DFT results

Compound, Space group, Theory, Result
AgCu3Se2, #12, r2SCAN meta-GGA, avg. Bader vol. (Ag) 19.0 Å3; avg. Bader vol. (Cu) 12.4 Å3; avg. Bader vol. (Se) 23.7 Å3
SrPtAuBi2, P21/m, r2SCAN+rVV10, avg. Bader vol. (Sr) 20.9 Å3; avg. Bader vol. (Pt) 25.2 Å3; avg. Bader vol. (Au) 30.2 Å3; avg. Bader vol. (Bi) 28.2 Å3
nickel hydrogencyanamide, #58, r2SCAN meta-GGA, avg. Bader vol. (Ni) 9.1 Å3; avg. Bader vol. (C) 6.9 Å3; avg. Bader vol. (N) 15.2 Å3; avg. Bader vol. (H) 3.4 Å3
CLa6Se5, #12, r2SCAN+rVV10, avg. Bader vol. (La) 23.1 Å3; avg. Bader vol. (C) 22.7 Å3; avg. Bader vol. (Se) 32.6 Å3